The reaction O-H* + HfCl4 → O-HfCl3* + HCl (first ligand exchange) on α-cristobalite SiO2(101) with 2.4 OSiMe3 and 2.4 OH per nm² (slab model with a 1.63 nm² lateral cell) was studied in transition-state theory on rev-vdW-DF2//r2SCAN+rVV10 (remark: r2SCAN+rVV10 missed its lab check on barriers; the products lie above the transition state), where its log10 of the rate constant in s⁻¹ from the adsorbed state at 300 °C equals 8.4 and its log10 of the rate constant in s⁻¹ from the adsorbed state at 400 °C equals 9.0.

The reaction P(SiH3)3(g) → P(SiH3)2* + SiH3* (dissociative adsorption) at two bonded surface atoms (bare Si and bare Si) on otherwise hydrogen-covered silicon (110) surface (slab model with a 1.25 nm² lateral cell) was studied in transition-state theory on r2SCAN+rVV10 (remark: this method missed its lab check on barriers), where its log10 of the rate constant in s⁻¹ from the adsorbed state at 400 °C equals 12.1, its log10 of the rate constant in s⁻¹ from the adsorbed state at 600 °C equals 12.2, its log10 of the rate constant in s⁻¹ from the adsorbed state at 800 °C equals 12.3 and its log10 of the rate constant in s⁻¹ from the adsorbed state at 1000 °C equals 12.4.